Calculated properties

L12 Pd₃Cr [Pm3̄m, no. 221] / HSE (remark: not the ground state) / N(E) within ~0.2 eV of E_F: 0.913 states/eV per atom / spin polarisation near the Fermi level: 69.87 % / maximum spin magnetic moment on a single atom: 3.812 Bohr magnetons
NiAs-type SnPt [P6₃/mmc, no. 194] / GGA-PBEsol / N(E) within ~0.2 eV of E_F: 0.364 states/eV per atom / average v_F: 9.817 10⁵ m/s
Zn₄Sr [I4/mmm, no. 139] / AM05 / N(E) within ~0.2 eV of E_F: 0.369 states/eV per atom
TiWRu2 [Cmcm] / r²SCAN+SOC / N(E) within ~0.2 eV of E_F: 0.895 states/eV per atom
Al₂V [Cmmm, no. 65], at the lattice parameters of TiAl₂ / HSE12s / N(E) within ~0.2 eV of E_F: 0.416 states/eV per atom
Au₃Zr₂Al [P4/mmm, no. 123] / GGA-PBEsol (remark: doubtful) / N(E) within ~0.2 eV of E_F: 0.724 states/eV per atom / c-axis Drude plasma frequency: 4.831 eV / (ρλ)_c: 15.18 10⁻¹⁶ Ω m²
Ga₂CuPt₂ [P3̄m1, no. 164] / SCAN / N(E) within ~0.2 eV of E_F: 0.360 states/eV per atom
Sn₃AgLa₂ [Cm, no. 8] / HSE / N(E) within ~0.2 eV of E_F: 0.399 states/eV per atom
breithauptite (NiSb) / LDA / N(E) within ~0.2 eV of E_F: 0.539 states/eV per atom / average v_F: 6.474 10⁵ m/s
PtRh₃ [Cmmm, no. 65] / GGA-PBEsol / N(E) within ~0.2 eV of E_F: 1.484 states/eV per atom / average v_F: 4.167 10⁵ m/s / direction-averaged Drude plasma frequency: 8.940 eV / direction-averaged resistivity scaling figure of merit (ρ_0λ): 3.538 10⁻¹⁶ Ω m² / total energy with respect to the I4/mmm structure: 13.41 meV atom⁻¹
Ga₆AuLa [P4/mmm, no. 123], under 5 GPa / HSE / N(E) within ~0.2 eV of E_F: 0.182 states/eV per atom
InY₃O [Pm3̄m, no. 221], at the lattice parameters of Y₃AlO / HSE / N(E) within ~0.2 eV of E_F: 0.391 states/eV per atom
Zr2PdGe [P4/mmm] / LDA / N(E) within ~0.2 eV of E_F: 0.847 states/eV per atom / average v_F: 3.504 10⁵ m/s
SnMg₃Se₄ [P4/mmm, no. 123], at the lattice parameters of Mg₃SnS₄ / LDA / N(E) within ~0.2 eV of E_F: 0.034 states/eV per atom
PtMo [P6̄m2, no. 187], at the lattice parameters of MoRu / GGA-PBEsol / N(E) within ~0.2 eV of E_F: 0.707 states/eV per atom / average v_F: 6.013 10⁵ m/s / direction-averaged Drude plasma frequency: 7.343 eV / ab-plane unscreened plasma frequency: 7.507 eV / c-axis Drude plasma frequency: 7.004 eV / direction-averaged resistivity scaling figure of merit (ρ_0λ): 6.152 10⁻¹⁶ Ω m²
SrLaCu2Sb2 [P-3m1] / GGA-PBEsol / N(E) within ~0.2 eV of E_F: 0.371 states/eV per atom / G_VRH: 39.54 GPa / E_Hill: 98.72 GPa / C11: 140.0 GPa / C12: 49.19 GPa / C13: 37.88 GPa
Ge6SiC [P3m1] / PBEsol+SOC / N(E) within ~0.2 eV of E_F: 0.087 states/eV per atom
Zn₃LaAl₂ [P6/mmm, no. 191] / MS2 / N(E) within ~0.2 eV of E_F: 0.491 states/eV per atom
BaTeSe₂ [P4mm, no. 99], (001) in-plane biaxial strain of +2% / WC (remark: doubtful: the k-points may have missed a band edge, or a crossing of bands) / N(E) within ~0.2 eV of E_F: 0.111 states/eV per atom
Zr2VCN2 [Cm] / HSE / N(E) within ~0.2 eV of E_F: 0.566 states/eV per atom
Al₄Ni₃Fe [P4/mmm, no. 123], (100) in-plane biaxial strain of +1.2% / SCAN+rVV10 / N(E) within ~0.2 eV of E_F: 0.558 states/eV per atom / strain energy per atom: 2.879 meV atom⁻¹ / avg. in-plane stress (+ = tension): 3.393 GPa
MgLa₃N [P4/mmm, no. 123], at the lattice parameters of La₃ZnN / WC / N(E) within ~0.2 eV of E_F: 0.747 states/eV per atom
AgCuAl2 [P63mc] / HSE / N(E) within ~0.2 eV of E_F: 0.213 states/eV per atom
IrHf [Pmma, no. 51] / GGA-PBEsol / N(E) within ~0.2 eV of E_F: 0.615 states/eV per atom / average v_F: 5.801 10⁵ m/s
SnAg₂Au₃ [R32, no. 155] / TM / N(E) within ~0.2 eV of E_F: 0.237 states/eV per atom
Al₅Cu₂Ru₃ [P4/mmm, no. 123] / HISS / N(E) within ~0.2 eV of E_F: 0.229 states/eV per atom
famatinite Cu3SbS4 [I-42m], +2% uniaxial strain along [100] / AM05 / N(E) within ~0.2 eV of E_F: 0.265 states/eV per atom / strain energy per atom: 1.276 meV atom⁻¹ / longitudinal stress in uniaxial tension (+) or compression (−): 1.015 GPa
IrTi₂ [I4/mcm, no. 140] / r²SCAN+SOC / N(E) within ~0.2 eV of E_F: 1.081 states/eV per atom
AgPt₃ [P4/mmm, no. 123] / BEEF-vdW / N(E) within ~0.2 eV of E_F: 1.478 states/eV per atom / average v_F: 2.792 10⁵ m/s
Nb2AgC [P63/mmc] / HSE / N(E) within ~0.2 eV of E_F: 0.394 states/eV per atom / G_VRH: 59.38 GPa / E_Hill: 158.3 GPa / C11: 303.8 GPa / C12: 106.4 GPa / C13: 93.19 GPa
Cu₂Pt₃Ba [P6/mmm, no. 191] / WC+SOC / N(E) within ~0.2 eV of E_F: 0.539 states/eV per atom
Al₂LaSi₂ [P3̄m1, no. 164], (0001) in-plane biaxial strain of +1% / PBEsol+SOC / N(E) within ~0.2 eV of E_F: 0.391 states/eV per atom